Q: What does r2SCAN meta-GGA give for Hf4Pt4ZnCd3 (P-1)?
A: The mean distance from Cd to its 12 nearest neighbours is 2.984 Å.